[HSE06 hybrid DFT] ordered In0.25Al0.75As (P-43m), Na atom occupying an In lattice site (Na_In), alloy with ordered site occupancies: distance from the Na atom to its nearest neighbour, As (charge 0) = 2.71 Å, displacement of the Na atom from the lattice site (charge 0) = 0.27 Å, distance from the Na atom to its nearest neighbour, As (charge -1) = 2.67 Å, displacement of the Na atom from the lattice site (charge -1) = 0.20 Å, distance from the Na atom to its nearest neighbour, As (charge -2) = 2.65 Å, displacement of the Na atom from the lattice site (charge -2) = 0.02 Å
[DD-RSH-CAM] ordered Ga0.875Al0.125As (F-43m), Na atom occupying a Ga lattice site (Na_Ga), ordered alloy, 24g site, 4 As neighbours at a mean 2.46 Å: distance from the Na atom to its nearest neighbour, As (charge 0) = 2.68 Å, displacement of the Na atom from the lattice site (charge 0) = 0.56 Å, distance from the Na atom to its nearest neighbour, As (charge -1) = 2.63 Å, displacement of the Na atom from the lattice site (charge -1) = 0.46 Å
[DD-RSH-CAM] ordered AlSb0.75As0.25 (P-43m), Na atom occupying an Al lattice site (Na_Al), alloy with ordered site occupancies: distance from the Na atom to its nearest neighbour, As (charge 0) = 2.66 Å, displacement of the Na atom from the lattice site (charge 0) = 0.30 Å, distance from the Na atom to its nearest neighbour, As (charge -1) = 2.66 Å, displacement of the Na atom from the lattice site (charge -1) = 0.45 Å